{"compound": "TaGaF₆", "space_group": "Fm3̄m, no. 225", "method": "r²SCAN", "density [g/cm³]": 3.26}
{"compound": "Bi3RuO7", "space_group": "C2221", "method": "r²SCAN", "density [g/cm³]": 8.90}
{"compound": "scandium monoselenide", "space_group": "Cmcm, no. 63", "method": "r2SCAN+rVV10", "remark": "elastically unstable", "density [g/cm³]": 4.59}
{"compound": "C₉H₁₁ClCu₂O₁₀", "space_group": "Cmcm, no. 63", "method": "r2SCAN+rVV10", "density [g/cm³]": 1.97}
{"compound": "bcc magnesium", "method": "r²SCAN", "density [g/cm³]": 1.79, "lab value": "Mg (P63/mmc): density 1.74 g/cm³ (cast)"}
{"compound": "MgCa₄Ba₃", "space_group": "P4/mmm, no. 123", "method": "r²SCAN", "density [g/cm³]": 2.55}
{"compound": "SrW2O6", "space_group": "C2/m", "method": "r2SCAN+U", "density [g/cm³]": 7.07}
{"compound": "Y2ZnGa5", "space_group": "I4mm", "method": "r²SCAN", "density [g/cm³]": 6.48}
{"compound": "AgSe₅", "space_group": "Cc, no. 9", "method": "r2SCAN+rVV10", "density [g/cm³]": 5.01}
{"compound": "Mn₁₂U₂P₇", "space_group": "P6̄, no. 174", "method": "r²SCAN", "density [g/cm³]": 7.63}
{"compound": "AlMgBi₂O₆", "space_group": "P2₁/c, no. 14", "method": "r²SCAN", "density [g/cm³]": 8.25}
{"compound": "Pd₂USi₂", "space_group": "I4/mmm, no. 139", "method": "r²SCAN", "density [g/cm³]": 9.79}
{"compound": "AlIn₇Ba₂", "space_group": "P4̄m2, no. 115", "method": "r²SCAN", "density [g/cm³]": 6.23}
{"compound": "Rh₂Ni₂La₃Ge₄", "space_group": "Immm, no. 71", "method": "r²SCAN", "density [g/cm³]": 7.80}
{"compound": "Ti2Nb10InSn3", "space_group": "Pmmm", "method": "r²SCAN", "density [g/cm³]": 8.37}
{"compound": "BST50", "space_group": "I4mm, no. 107", "method": "r²SCAN", "density [g/cm³]": 5.55}